DFT results

| crystal | space group | system | functional | result |
|---|---|---|---|---|
| YIn6GaN8 | P-42m | - | PBEsol | calculated widest DOS gap near the Fermi level EF 0.433 eV; calculated HOMO-LUMO gap 0.433 eV |
| ordered InP0.25As0.25Sb0.5 | P3m1 | (11-20) facet, thickness t = 8.8 Å | HISS+SOC | calculated lowest direct bandgap 1.646 eV |